[HSE06] Cs4Sn3PbSb4 in P3m1, #156, -2.4% biaxial strain in the (10-10) plane: V/N = 40.8 A^3/atom
[r2SCAN+D3(BJ)] NbMoSSe3 in P3m1: V/N = 20.6 A^3/atom
[PBEsol] HfSnO4 in I41/a, #88: V/N = 11.3 A^3/atom
[PBEsol] Ag2SnGeTe4 in Fmm2, #42: V/N = 31.4 A^3/atom
[PET-OMat-S+D3(BJ) (machine-learned potential)] LuBrI2 in P21/m, #11: V/N = 35.7 A^3/atom
[r2SCAN+SOC] ZrNb2N3 in P4/nmm, #129: V/N = 11.2 A^3/atom
[PET-MAD-S 1.6+D3(BJ) (machine-learned potential)] Ag3TaSe4 in P-43m, #215: V/N = 29.3 A^3/atom
[r2SCAN] In5AlP4Sb2 in P3m1, #156, -1.5% uniaxial strain along [1-100]: V/N = 27.6 A^3/atom
[rVV10] L12 Ni3Pd in Pm-3m, #221: V/N = 12.3 A^3/atom
[HSE06] Hf2TiCoV4Ge4 in Amm2: V/N = 15.4 A^3/atom
[PBEsol] Cs3OI in Pm-3m, #221: V/N = 39.2 A^3/atom
[r2SCAN] CaLa2TiO6 in R3, #146 (remark: doubtful): V/N = 13.6 A^3/atom